{"formula": "AlN in the NaCl (B1) structure containing 25% calcium and 12.5% tantalum on the metal sites", "case": "stress-free, Al30Ca12Ta6N48 SQS supercell, one configuration", "xc": "r²SCAN+rVV10", "average volume per cation [Å^3]": 21.37}
{"formula": "gaseous SiCl2(NCMe)⁻", "case": "doublet, in loosely held pieces, anion of: (acetonitrile)dichlorosilicon", "xc": "ωB97X-D3(BJ)", "shortest silicon–chlorine distance [Å]": 2.211, "d(Si–N) [Å]": 6.221}
{"formula": "a-InGaZnO4 (cooling rate 270 K/ps)", "case": "O atom (bonded to 2 Ga and 1 Zn; 3.98 Å from the defect) at interstitial H (charge -1; as a hydroxyl; nearest metals Ga at 2.2 Å, Ga at 2.3 Å, Ga at 2.6 Å, Zn at 2.7 Å and Ga at 2.8 Å)", "xc": "HSE06 on r²SCAN geometries", "remark": "such values missed their lab check; a learned potential made the glass; metals trap two of the electrons, and in HSE06 such forms are almost never as stable as charge +1; includes a lasting rearrangement of the glass", "¹⁷O quadrupolar coupling constant C_Q [MHz]": 5.14}
{"formula": "antipolar Pbca-HfO2 with 6.25% of the host cations replaced by aluminum and 1.56% of the oxygen sites left vacant to compensate", "case": "epitaxially strained to the (111) plane of the polar phase at 0% biaxial strain, in its own lowest-energy orientation, single Hf30Al2O63 SQS", "xc": "r²SCAN+rVV10", "Bader charge of Al (average) [e]": 2.60, "Bader charge of Hf (average) [e]": 2.73, "Bader charge of O (average) [e]": -1.38}
{"formula": "the gas-phase reaction SiH3(NEtMe) → SiH2 + HNEtMe", "xc": "PBE0-D3(BJ)", "remark": "not checked against measurements; the saddle lies below the separated products", "single-step barrier height in enthalpy at 298 K [kJ/mol]": 259.1, "one-step activation entropy at 298 K and 1 bar [J/(mol K)]": -5}
{"formula": "Ti diffusion along the [1-210] symmetric tilt boundary with a (10-11) boundary plane in hcp Ru", "xc": "DFT-r2SCAN", "remark": "this method missed its lab check", "sum of migration energy along [1-210] and any defect formation energy [eV]": 3.74, "sum of migration energy along [10-1-2] and any defect formation energy [eV]": 4.43, "activation energy difference relative to bulk diffusion, along the easiest direction [eV]": -1.32, "ΔQ + E_seg for the direction of lowest activation energy, with ΔQ = Q_gb − Q_bulk [eV]": -1.57}
{"formula": "Ti-doped 2H-MoS2 monolayer (free-standing) with Ti replacing Mo and a neighbouring adsorbed H atom", "xc": "r²SCAN+rVV10", "remark": "the same atoms are lower as another defect; not checked against measurements", "complex binding energy for neutral defects (energy released on pairing) [eV]": 1.47}
{"formula": "a-Si3N4 with 4.3 NH2/nm² and 4.3 NH/nm²", "case": "tricarbonyl(2,3-dimethylbutadiene)ruthenium adsorbed, at a gas pressure of 10 Pa, in a 1.16 nm² simulation cell", "xc": "transition-state theory on optB88-vdW//r²SCAN+rVV10", "remark": "not checked against measurements; one patch of a glass that a learned potential made; the slab has a lower form", "log10 of the equilibrium fractional coverage of the molecular (non-dissociated) precursor state at 250 °C, ignoring its reactions": -5.9}
{"formula": "the reaction COOH* → CO* + OH* on Al-terminated Al3Ta(110)", "xc": "RPBE//rev-vdW-DF2", "reaction barrier measured from the adsorbed reactant [eV]": 0.90}
{"formula": "bis(1-dimethylamino-2-methyl-2-propoxo)tin adsorbed on hydroxylated α-Al2O3(0001), with 15.3 bridging OH per nm²", "case": "coverage 0.73 per nm², intact", "xc": "r²SCAN+rVV10", "remark": "partly dissociated, with a bond stretched by over 18%", "min. d(Sn–O), adsorbate Sn to surface O [Å]": 2.29, "shortest hydrogen bond donated by surface O-H groups, H···O distance [Å]": 1.75, "largest change in Sn–N bond distance upon adsorption [Å]": 2.156, "largest change in Sn–O bond distance upon adsorption [Å]": 0.049, "largest change in C–O bond distance upon adsorption [Å]": 0.020}
{"formula": "reaction Ir(cyclo[C(CHCH3)CHCHCHCH])(cod)* → Ir(cod)* + cyclo[C(CHCH3)CHCHCHCH]* on Si-terminated IrSi(011) (axes b < a < c)", "case": "cod: 1,5-cyclooctadiene", "xc": "optB88-vdW//rev-vdW-DF2", "remark": "this method puts whole depositions too far uphill", "ΔE of reaction with adsorbates at infinite separation [eV]": -1.12}
{"formula": "an intermediate of the gas-phase ligand exchange Rh(C2H4)2(acac) + AlH3 → RhH(C2H4)2 + AlH2(acac)", "case": "singlet, with both the old and the new bonds; acac: acetylacetonate", "xc": "PBE0-D3(BJ)//ωB97X-D3(BJ)", "remark": "not checked against measurements", "H − H(separated reactants) at 298 K [kJ/mol]": -157.8}
{"formula": "I in place of one Si atom 3.2 Å below the Si-terminated Mo3Si(110) surface", "xc": "BEEF-vdW on rescaled rev-vdW-DF2 geometries", "remark": "the same calculation in rev-vdW-DF2 missed its lab check on pure metals", "incorporation energy of I in place of Si (I supplied by gaseous HI minus ½ H2, displaced atom going to crystalline Si) [eV]": 4.94}
{"formula": "N3≡Ga• dangling bond near the Si3N4/GaN polar-face interfaces", "case": "0.6 Å from the Si3N4/Ga-face GaN(0001) interface (interface 1), on the GaN side", "xc": "DFT-r2SCAN", "remark": "one site in one model; the defect moves or rebonds away from this site; the same calculation in HSE06 failed its lab check on Si and SiC", "E_t − E_v (+1/-1), GaN [eV]": 1.80}
{"formula": "substrate-free HfO2 film with a thickness of 3 cation layers, cut parallel to the (111) plane of the polar Pca21 crystal", "case": "bulk polarization along c, pristine surfaces", "xc": "r²SCAN+rVV10", "remark": "not checked against measurements; the k-mesh can miss a band edge", "bulk-based EA of the positively polarized surface [eV]": 1.85, "bulk-referenced electron affinity (negative polarization face) [eV]": 3.03}
{"formula": "the gas-phase reaction Ge(OH) → Ge + OH", "xc": "CCSD(T)//PBE0-D3(BJ)", "remark": "not checked against measurements", "BDE_298 [kJ/mol]": 401.1}
{"formula": "gas-phase dissociation Al(dmae) → Al + dmae", "case": "dmae: 2-dimethylaminoethoxo", "xc": "r²SCAN-D4//ωB97X-D3(BJ)", "remark": "not checked against measurements", "bond strength (BDE, 0 K) [eV]": 4.90}
{"formula": "H2S on substrate-free graphene", "case": "non-dissociative adsorption, θ = 0.77 nm⁻²", "xc": "r²SCAN+rVV10", "remark": "not checked against measurements", "adsorption energy, defined as E(adsorbate/surface) − E(surface) − E(free adsorbate) [eV]": -0.17}
{"formula": "cleavage of the Ge–O bond by HF in water for the Ge(OH)3-OSi(OH)3 cluster model of oxidized SiGe", "case": "with 3 extra explicit water molecules and 1 M etchant, via an associative route", "xc": "r²SCAN-D4/SMD//B3LYP-D4", "remark": "this method missed its lab check; the change with temperature is unreliable", "lg(k/s⁻¹) per bond from Eyring theory at 80 °C and c(etchant) = 1 mol/L": 8.2}
{"formula": "Al(CH3CH(CH2)CH3)(hfac) adsorbed on Al-terminated θ-CuAl2(001)", "case": "hfac: hexafluoroacetylacetonate", "xc": "optB88-vdW//rev-vdW-DF2", "remark": "the same calculation in rev-vdW-DF2 missed its lab check", "energy of formation from Al(s), CH4(g), H2O(g), HF(g) and H2(g) [eV]": 7.27}
{"formula": "polar orthorhombic (Pca21) HfO2 with Mg on 3.12% of the cation sites and compensating vacancies on 1.56% of the O sites", "case": "Hf31MgO63 SQS (one configuration), (111) film strained biaxially by -2%, collective polarization reversal, anions crossing the cation planes, Pbcm-mediated", "xc": "HSE06 on r²SCAN+rVV10 geometries", "remark": "not checked against measurements", "polarization switching barrier [meV per formula unit]": 170.7}
{"formula": "the aqueous half-reaction [Cu(SO4)(H2O)5] + e⁻ ⇌ [Cu(SO4)(H2O)3]⁻ + 2 H2O", "case": "ligand, in any protonation state: sulfate", "xc": "ωB97M-V/C-PCM//B3LYP-D4 with no outer waters and a literature proton hydration energy", "remark": "the same calculation in ωB97M-V/SMD missed its lab check", "standard reduction potential on the SHE scale [V]": 0.46}
{"formula": "wurtzite-type AlN with lutetium substituted on 8.33% of the cation sites", "case": "(0001) film, in-plane biaxial strain +1%, a single quasi-random Al44Lu4N48 configuration", "xc": "r²SCAN+rVV10", "average volume per cation [Å^3]": 21.88, "c/a ratio": 1.560, "average internal structural parameter u": 0.3875, "mean of the two in-plane normal stresses (positive in tension) [GPa]": 4.1}
{"formula": "antipolar Pbca-HfO2 with 3.12% of the host cations replaced by barium and 1.56% of the oxygen sites left vacant to compensate", "case": "epitaxially strained to the (111) plane of the polar phase at +3% biaxial strain, in its own lowest-energy orientation, single Hf31BaO63 SQS", "xc": "r²SCAN+rVV10", "average volume per cation [Å^3]": 34.59, "mean of the two in-plane normal stresses (positive in tension) [GPa]": 10.4}
{"formula": "cluster of 2 Ta atoms on the bare AlN(10-10) surface", "case": "lowest in energy among the flat-lying isomers", "xc": "r²SCAN+rVV10", "shortest Ta-Ta distance in the cluster [Å]": 2.42, "nearest-neighbour distance to surface N [Å]": 1.96, "net Bader charge of the cluster [e]": 0.54, "m_s of the cluster (Hirshfeld, net) [Bohr magnetons]": 0.1, "cluster/support interaction energy with the isolated cluster kept at its adsorbed geometry (positive for attraction) [eV]": 6.81}
{"formula": "amorphous Ga-Zn oxide (Ga:Zn = 5:1)", "case": "Zn atom (bonded to 5 O; 3.77 Å from the defect) at an O vacancy holding one H (charge +1; as H on metal; the missing O was bonded to 3 Ga; nearest metals Ga at 2.0 Å, Ga at 2.4 Å, Ga at 2.5 Å, Ga at 3.1 Å and Zn at 3.5 Å)", "xc": "LAK on r²SCAN geometries", "remark": "such values missed their lab check; a learned potential made the glass", "C_Q (e²qQ/h) of ⁶⁷Zn [MHz]": -18.5}
{"formula": "Al3Ir", "sg": "P63/mmc", "case": "averaged over orientations, single crystal with fully diffuse surfaces", "xc": "r²SCAN with spin–orbit coupling + a Boltzmann size-effect model", "remark": "not checked against measurements; its bulk resistivity comes from a calculation that missed its lab check; the lattice has imaginary phonons at 295 K in one or more functionals", "resistivity of a 5 nm wide square wire at 295 K [μΩ-cm]": 111, "resistivity of a 10 nm wide square wire at 295 K [μΩ-cm]": 72.9, "resistivity of a 20 nm wide square wire at 295 K [μΩ-cm]": 52.2, "resistivity of a 50 nm wide square wire at 295 K [μΩ-cm]": 38.9}
{"formula": "monoclinic ZrO2", "case": "complex formed by C replacing O and Si replacing Zr, charge state +2, 3-fold coordinated O site, C1 symmetry", "xc": "PBEsol at r²SCAN's lattice", "mean C–O distance (defect C to 2 O neighbours) [Å]": 1.431, "mean Si–O distance (defect Si to 2 O neighbours) [Å]": 1.760}
{"formula": "gaseous TaCl3(OH)", "case": "name: trichloro(hydroxo)tantalum", "xc": "ωB97M-V without VV10//ωB97X-D3(BJ)", "dipole moment μ [D]": 2.80}
{"formula": "diamond cubic Si", "case": "substitutional Cd, charge 0, spin 1, about C3v symmetry, nucleus: Si with 4 Si at 2.36 Å, 3.73 Å from the atom with the most spin, mean of 6 alike", "xc": "DD-PBE0 on HSE06 geometries", "remark": "the ground state is unsure", "atomic spin population (Voronoi partitioning) [electrons]": 0.034}
{"formula": "amorphous In-Ga oxide (In:Ga = 1:5)", "case": "metal with a share of the trapped electrons at an O vacancy holding one H (charge -1; with two electrons trapped on metals)", "xc": "r²SCAN ΔSCF", "remark": "not checked against measurements; a learned potential made the glass; without the cell's charged background, about 0.2 eV higher per unit of positive charge; some sites include a lasting rearrangement of the glass; most sites are probably less stable than at charge +1", "mean Ga 2p core-level binding-energy shift over 7 Ga sites (relative to the Ga mean in the defect-free film) [eV]": -0.46, "Ga 2p BE shift vs. the defect-free film's Ga mean (lowest of 7 Ga sites) [eV]": -0.81, "shift in Ga 2p core-electron binding energy (ΔCEBE) from the Ga average of the film without defects, maximum of 7 gallium sites [eV]": -0.30}
{"formula": "ceria (CeO2)", "sg": "Fm-3m", "case": "C in an interstitial position", "xc": "DD-RSH-CAM", "remark": "a lower state may be missing; this method missed its lab check on levels", "zero-phonon transition energy for hole capture by the q = +3 defect [eV]": 3.12, "structural relaxation energy after a defect of charge +3 captures a hole [eV]": 1.26, "mean phonon energy ħω for hole capture at q = +3 [meV]": 69, "lower bound to the Huang-Rhys S factor for hole capture at a centre in charge state +3": 18.1, "classical nonradiative hole-trapping barrier (defect charge +3 before capture) [eV]": 0.68, "photoluminescence peak energy for radiative recombination of a valence-band hole with the defect in charge state +3 [eV]": 1.86}